Simulation summary

HfNi₅As (space group P4/mmm) / r2SCAN meta-GGA / unscreened plasma energy of free electrons: 2.58 eV / lowest plasmon: 16.97 eV / sunlight absorbed by an opaque piece: 42 % / daylight through a 10 nm film: 15 % / width of hyperbolic range: 0.00 eV / mean interband ε2 from 800 to 2500 nm: 34
Nb₃Ru₄Cu (space group I4/mmm) / r2SCAN meta-GGA / unscreened plasma energy of free electrons: 2.86 eV / lowest plasmon: 14.15 eV / sunlight absorbed by an opaque piece: 39 % / daylight through a 10 nm film: 10 % / width of hyperbolic range: 0.00 eV / mean interband ε2 from 800 to 2500 nm: 39
BaSrBi₄ (space group Pm) / r²SCAN+rVV10 / unscreened plasma energy of free electrons: 1.70 eV / least unscreened plasma energy over polarisations: 0.93 eV / lowest plasmon: 11.12 eV / sunlight absorbed by an opaque piece: 49 % / daylight through a 10 nm film: 23 % / width of hyperbolic range: 0.00 eV
ZrTiAsP (space group P6₃mc) / r2SCAN meta-GGA / unscreened plasma energy of free electrons: 2.71 eV / least unscreened plasma energy over polarisations: 2.11 eV / lowest plasmon: 19.11 eV / sunlight absorbed by an opaque piece: 47 % / daylight through a 10 nm film: 26 % / width of hyperbolic range: 0.00 eV
La2AuO2 (space group I4/mmm) / r2SCAN meta-GGA / unscreened plasma energy of free electrons: 3.24 eV / least unscreened plasma energy over polarisations: 0.46 eV / lowest plasmon: 1.67 eV / width of clear window above plasmon: 0.24 eV / sunlight absorbed by an opaque piece: 65 % / daylight through a 10 nm film: 84 %
Ni₂Al (space group Pnma) / r2SCAN meta-GGA / unscreened plasma energy of free electrons: 4.00 eV / least unscreened plasma energy over polarisations: 2.68 eV / lowest plasmon: 18.89 eV / plasmonic quality −ε1/ε2 at 633 nm: 0.44 / sunlight absorbed by an opaque piece: 38 % / daylight through a 10 nm film: 30 %
VNiAl₂ (space group P4/mmm) / r2SCAN meta-GGA / unscreened plasma energy of free electrons: 3.11 eV / lowest plasmon: 18.16 eV / sunlight absorbed by an opaque piece: 49 % / daylight through a 10 nm film: 23 % / width of hyperbolic range: 0.00 eV / mean interband ε2 from 800 to 2500 nm: 26
Y2Ni3 (space group Fdd2) / r2SCAN meta-GGA / unscreened plasma energy of free electrons: 1.98 eV / least unscreened plasma energy over polarisations: 1.74 eV / lowest plasmon: 8.63 eV / plasmonic quality −ε1/ε2 at 633 nm: 0.18 / sunlight absorbed by an opaque piece: 40 % / daylight through a 10 nm film: 23 %
Ca₂RhC₂ (space group P3̄m1) / r2SCAN meta-GGA / unscreened plasma energy of free electrons: 3.31 eV / least unscreened plasma energy over polarisations: 2.23 eV / lowest plasmon: 10.09 eV / interband onset: 0.94 eV / sunlight absorbed by an opaque piece: 60 % / daylight through a 10 nm film: 34 %
YCuGa₃ (space group I4mm) / r2SCAN meta-GGA / unscreened plasma energy of free electrons: 4.79 eV / least unscreened plasma energy over polarisations: 3.59 eV / lowest plasmon: 14.19 eV / sunlight absorbed by an opaque piece: 39 % / daylight through a 10 nm film: 15 % / width of hyperbolic range: 0.00 eV
Ba2MgAg3Bi4 (space group P-4m2) / r²SCAN+rVV10 / unscreened plasma energy of free electrons: 3.85 eV / least unscreened plasma energy over polarisations: 0.46 eV / lowest plasmon: 10.84 eV / sunlight absorbed by an opaque piece: 52 % / daylight through a 10 nm film: 26 % / width of hyperbolic range: 0.75 eV
Hf₆Ni₂S (space group C2/m) / r2SCAN meta-GGA / unscreened plasma energy of free electrons: 2.89 eV / least unscreened plasma energy over polarisations: 2.10 eV / lowest plasmon: 18.74 eV / sunlight absorbed by an opaque piece: 45 % / daylight through a 10 nm film: 25 % / width of hyperbolic range: 0.00 eV
BaSrAu (space group I4mm) / r²SCAN+rVV10 / unscreened plasma energy of free electrons: 3.64 eV / least unscreened plasma energy over polarisations: 3.59 eV / lowest plasmon: 6.83 eV / plasmonic quality −ε1/ε2 at 633 nm: 0.84 / sunlight absorbed by an opaque piece: 43 % / daylight through a 10 nm film: 51 %
MoRh₅Zn₄ (space group P4/mmm) / r2SCAN meta-GGA / unscreened plasma energy of free electrons: 6.01 eV / least unscreened plasma energy over polarisations: 4.77 eV / lowest plasmon: 20.06 eV / plasmonic quality −ε1/ε2 at 633 nm: 0.15 / sunlight absorbed by an opaque piece: 35 % / daylight through a 10 nm film: 22 %
BaPdZn₂ (space group Cmcm) / r2SCAN meta-GGA / unscreened plasma energy of free electrons: 4.23 eV / least unscreened plasma energy over polarisations: 2.89 eV / lowest plasmon: 6.64 eV / plasmonic quality −ε1/ε2 at 633 nm: 0.67 / sunlight absorbed by an opaque piece: 38 % / daylight through a 10 nm film: 39 %
TiTcBe₄ (space group F4̄3m) / r2SCAN meta-GGA / unscreened plasma energy of free electrons: 2.92 eV / lowest plasmon: 8.65 eV / sunlight absorbed by an opaque piece: 47 % / daylight through a 10 nm film: 12 % / mean interband ε2 from 800 to 2500 nm: 22
Nb4ZnGa (space group P4/mcc) / r2SCAN meta-GGA / unscreened plasma energy of free electrons: 3.52 eV / least unscreened plasma energy over polarisations: 3.06 eV / lowest plasmon: 18.60 eV / sunlight absorbed by an opaque piece: 40 % / daylight through a 10 nm film: 19 % / width of hyperbolic range: 0.00 eV
La₄C₂N₅ (space group C2/m) / r2SCAN meta-GGA / unscreened plasma energy of free electrons: 2.49 eV / least unscreened plasma energy over polarisations: 1.43 eV / lowest plasmon: 10.91 eV / sunlight absorbed by an opaque piece: 71 % / daylight through a 10 nm film: 61 % / width of hyperbolic range: 0.14 eV
TaNi₉Al₂ (space group P4/mmm) / r2SCAN meta-GGA / unscreened plasma energy of free electrons: 2.52 eV / least unscreened plasma energy over polarisations: 2.15 eV / lowest plasmon: 18.37 eV / plasmonic quality −ε1/ε2 at 633 nm: 0.36 / sunlight absorbed by an opaque piece: 36 % / daylight through a 10 nm film: 17 %
Ba₂InReO₆ (space group Fm3̄m) / r2SCAN meta-GGA / unscreened plasma energy of free electrons: 1.66 eV / lowest plasmon: 0.87 eV / width of clear window above plasmon: 2.69 eV / sunlight absorbed by an opaque piece: 83 % / daylight through a 10 nm film: 95 % / mean interband ε2 from 800 to 2500 nm: 0.11
PdInBi (space group Cmcm) / r²SCAN+rVV10 / unscreened plasma energy of free electrons: 5.18 eV / least unscreened plasma energy over polarisations: 4.23 eV / lowest plasmon: 12.79 eV / plasmonic quality −ε1/ε2 at 633 nm: 0.42 / sunlight absorbed by an opaque piece: 35 % / daylight through a 10 nm film: 20 %
CaYMg₂ (space group Fm3̄m) / r2SCAN meta-GGA / unscreened plasma energy of free electrons: 4.30 eV / lowest plasmon: 10.60 eV / plasmonic quality −ε1/ε2 at 633 nm: 0.34 / sunlight absorbed by an opaque piece: 40 % / daylight through a 10 nm film: 38 % / mean interband ε2 from 800 to 2500 nm: 23
MnFeCo₂ (space group P4/mmm) / r2SCAN meta-GGA / unscreened plasma energy of free electrons: 4.47 eV / lowest plasmon: 7.48 eV / sunlight absorbed by an opaque piece: 44 % / daylight through a 10 nm film: 19 % / width of hyperbolic range: 0.00 eV / mean interband ε2 from 800 to 2500 nm: 27
Sc5Pt2 (space group Ibam) / r2SCAN meta-GGA / unscreened plasma energy of free electrons: 1.96 eV / least unscreened plasma energy over polarisations: 1.69 eV / lowest plasmon: 12.47 eV / sunlight absorbed by an opaque piece: 51 % / daylight through a 10 nm film: 34 % / width of hyperbolic range: 0.00 eV
Hf₂Fe₃Co (space group R3̄m) / r2SCAN meta-GGA / unscreened plasma energy of free electrons: 3.85 eV / lowest plasmon: 18.11 eV / sunlight absorbed by an opaque piece: 41 % / daylight through a 10 nm film: 16 % / width of hyperbolic range: 0.00 eV / mean interband ε2 from 800 to 2500 nm: 34
La4Mg3Ga (space group P4/mmm) / r2SCAN meta-GGA / unscreened plasma energy of free electrons: 2.48 eV / least unscreened plasma energy over polarisations: 1.85 eV / lowest plasmon: 10.59 eV / plasmonic quality −ε1/ε2 at 633 nm: 0.35 / sunlight absorbed by an opaque piece: 39 % / daylight through a 10 nm film: 25 %
Ca2Ga5Al3 (space group P-4m2) / r2SCAN meta-GGA / unscreened plasma energy of free electrons: 4.76 eV / least unscreened plasma energy over polarisations: 2.30 eV / lowest plasmon: 13.43 eV / sunlight absorbed by an opaque piece: 37 % / daylight through a 10 nm film: 13 % / width of hyperbolic range: 0.32 eV
CaCu₃Zn₂ (space group Cmcm) / r2SCAN meta-GGA / unscreened plasma energy of free electrons: 5.07 eV / least unscreened plasma energy over polarisations: 3.74 eV / lowest plasmon: 11.08 eV / plasmonic quality −ε1/ε2 at 633 nm: 1.1 / sunlight absorbed by an opaque piece: 26 % / daylight through a 10 nm film: 31 %
CuAg₂Au₆ (space group C2/m) / r2SCAN meta-GGA / unscreened plasma energy of free electrons: 7.75 eV / least unscreened plasma energy over polarisations: 7.02 eV / plasmonic quality −ε1/ε2 at 633 nm: 3.1 / sunlight absorbed by an opaque piece: 20 % / daylight through a 10 nm film: 53 % / width of hyperbolic range: 0.00 eV
Sr₂InSn₂ (space group P4/mnc) / r2SCAN meta-GGA / unscreened plasma energy of free electrons: 2.72 eV / least unscreened plasma energy over polarisations: 1.07 eV / lowest plasmon: 11.08 eV / plasmonic quality −ε1/ε2 at 633 nm: 0.15 / sunlight absorbed by an opaque piece: 45 % / daylight through a 10 nm film: 27 %
Zr₃NiAl₂N (space group Fd3̄m) / r2SCAN meta-GGA / unscreened plasma energy of free electrons: 1.65 eV / lowest plasmon: 17.40 eV / sunlight absorbed by an opaque piece: 46 % / daylight through a 10 nm film: 26 % / mean interband ε2 from 800 to 2500 nm: 40
Co₂Zn (space group I4/mmm) / r2SCAN meta-GGA / unscreened plasma energy of free electrons: 6.95 eV / least unscreened plasma energy over polarisations: 6.27 eV / lowest plasmon: 13.02 eV / plasmonic quality −ε1/ε2 at 633 nm: 0.45 / sunlight absorbed by an opaque piece: 31 % / daylight through a 10 nm film: 24 %